Cd$_5$ZnSSe$_5$ (space group Cm, #8), gold replacing cadmium (AuCd) (site 1 of 5), 10% Au
functional: GGA-PBE
remark: doubtful: the moment doesn't fit the electron count, so bands are partly filled on this k-mesh
total spin moment m$_s$ of the cell: 0.541 Bohr magnetons
largest local spin magnetic moment μ$_{spin}$: 0.120 Bohr magnetons

Al$_2$InGa$_5$As$_8$ (space group Cm, #8)
functional: r2SCAN meta-GGA
conduction-band effective mass: 0.07 m0

Y$_2$Sc$_4$InN$_7$ (space group I4mm, #107)
functional: GGA-PBEsol
unit-cell edge length a: 3.271 Å
lattice constant c: 32.38 Å

monoclinic gallium sesquisulfide (space group Cc, #9), (010) face, 6.6 Å film
functional: AM05
calculated electronic band gap: 2.02 eV
measured: bulk Ga2S3 (Cc): band gap 3.4 eV

Ni$_3$SO$_6$ (space group R3, #146)
functional: r2SCAN+rVV10
remark: not the ground state
largest local spin magnetic moment μ$_{spin}$: 1.650 Bohr magnetons

ordered Sc$_{0.5}$In$_{0.5}$N (space group P4/mmm, #123)
functional: GGA-PBEsol
average volume per atom: 11.9 Å3/atom

antifluorite disodium sulfide (space group Fm$\bar{3}$m, #225), (111) face, 3.8 Å film
functional: GGA-PBE
remark: doubtful: it includes the strain energy of another functional's geometry
surface energy σ: 0.25 J m⁻²

GdScSi2 (space group Amm2)
functional: PET-OMat-S (machine-learned potential)
lowest optical phonon frequency at Γ (imaginary shown as negative): 145.9 1/cm